First-principles data

With PET-MAD-S 1.6 (machine-learned potential), we obtain for tetragonal Br1 N1 Ni2 (P-4m2) (remark: doubtful: it relaxed to a cell whose proportions differ from the given one's by over 8%) a volume of 14.3 Å³/atom.